Compound; Symmetry; System; Theory; Result; experiment
ordered Sn₀.₅Ge₀.₅S₂; -; sheet, ΔL/L_0 = +2% along the in-plane direction orthogonal to a shortest lattice vector, other dimensions clamped; DFT (PBE); "E_strain 3.200 meV per atom; uniaxial membrane stress (negative in compression) 1.468 N/m"; -
Ni; Fm-3m; -; DFT (PBEsol); "total DOS at the Fermi energy 1.655 states/eV per atom; average v_F 2.939 10⁵ m/s; spin polarization around the Fermi energy -80.55 %; polycrystalline shear modulus in the Voigt-Reuss-Hill approximation 107.2 GPa; Young's modulus (Voigt–Reuss–Hill average) 277.9 GPa; elastic tensor component C11 314.4 GPa"; shear modulus 80 GPa, Young's modulus 214 GPa (293 K), C11 247 GPa (cubic, single crystal, 298 K)